Computed values

With r²SCAN, we obtain for AlBe9Co2 (P-4m2) a formation energy per atom of -0.23 eV per atom.
With HSE06, we obtain for Ga2MgN2 (R-3m) a formation energy per atom of -0.55 eV per atom.
Calculations on Au5Pd4 (C2/m) with r²SCAN yield a formation energy per atom of -0.11 eV per atom.
Calculations on Sc3Si2B4 (P-62m) with r2SCAN+rVV10 yield a formation energy per atom of -0.80 eV per atom.
With r2SCAN+U, we obtain for Cr3Fe2Bi3Pb4O16 (C2) a formation energy per atom of -1.60 eV per atom.
With r²SCAN, we obtain for AlCuSi2As4 (P-42c) a formation energy per atom of -0.23 eV per atom.
Calculations on RuRe5B2 (Amm2) with PBEsol yield a formation energy per atom of -0.21 eV per atom.
With r²SCAN, we obtain for Ru2Ni2La2PbSrO12 (P1) a formation energy per atom of -2.10 eV per atom.
Calculations on AlGaAgNaO4 (P2/m) with r2SCAN+rVV10 yield a formation energy per atom of -2.15 eV per atom.
Calculations on KSrHg2Sb2 (P-3m1) with r²SCAN yield a formation energy per atom of -0.58 eV per atom.
With r2SCAN+U, we obtain for Cu5CaK5O6 (C2/m) a formation energy per atom of -1.35 eV per atom.
With r²SCAN, we obtain for LiAlTe2 (I-42d) a formation energy per atom of -0.86 eV per atom.
Calculations on copper metavanadate (Pbcn) with PBEsol yield a formation energy per atom of -1.93 eV per atom.
Calculations on In4BaSe7 (Pc) with r²SCAN yield a formation energy per atom of -0.99 eV per atom.
Calculations on gadolinium pyrosilicate (Fd-3m) with r²SCAN yield a formation energy per atom of -3.25 eV per atom.
With PBE0, we obtain for NbTaZr2Ac2O12 (P2) a formation energy per atom of -3.39 eV per atom.
With HSE06, we obtain for Y2BaSi3O10 (P21/m) a formation energy per atom of -3.31 eV per atom.
Calculations on Bi3Ga8Sb5 (P1) with r2SCAN+rVV10 yield a formation energy per atom of -0.12 eV per atom.
Calculations on tetragonal WSi2 (I4/mmm) with r²SCAN yield a formation energy per atom of -0.30 eV per atom. In experiments on it, the formation enthalpy is -92 kJ/mol (MoSi2-type, C11b, 298 K).
Calculations on Mo3FeS4 (P-1) with r²SCAN yield a formation energy per atom of -0.71 eV per atom.
With r2SCAN+rVV10, we obtain for Al4AgNaK2S8 (P212121) a formation energy per atom of -1.32 eV per atom.
With r²SCAN, we obtain for Sn2Ge (P42/ncm) a formation energy per atom of 0.04 eV per atom.
With r2SCAN+rVV10, we obtain for Ta5Se8 (C2/m) a formation energy per atom of -0.87 eV per atom.
With r²SCAN, we obtain for HfCuTlS3 (P21/m) a formation energy per atom of -1.17 eV per atom.
Calculations on IrSiP (Pmn21) with r²SCAN yield a formation energy per atom of -0.64 eV per atom.
Calculations on Mo2C8O2NCl4 (P2/m) with r2SCAN+rVV10 yield a formation energy per atom of -0.68 eV per atom.
Calculations on GeSbTe (P-3m1) with r2SCAN+rVV10 yield a formation energy per atom of -0.02 eV per atom.
Calculations on Sn2AgP3 (Cmc21) with HSE06+D3 yield a formation energy per atom of 0.02 eV per atom.
Calculations on Ga2InN3 (Cc) with r2SCAN+rVV10 yield a formation energy per atom of -0.49 eV per atom.
Calculations on Ir2KO4 (P21/m) with r²SCAN yield a formation energy per atom of -1.03 eV per atom.
With r2SCAN+rVV10, we obtain for Ga2Hf9MgSb4 (I-42m) a formation energy per atom of -0.57 eV per atom.
With r²SCAN, we obtain for TiNiP (Pnma) a formation energy per atom of -1.13 eV per atom.